Computed values

homoepitaxial growth of Pd on Pd(100) at 310 K with a flux of 0.001 ML s⁻¹ / PBE hop and exchange barriers with kinetic Monte Carlo / atoms incorporated in the seed via site exchange: 0.0 %